At the SCAN level, neutral V_{Si} (next to 1 Ge and 3 Sn) in Si2GeSn (P3m1, trigonal) (36-atom cell) (remark: doubtful) shows a net spin magnetization integrated over the cell of 0.496 μB and a highest spin moment of any atom of 0.127 μB.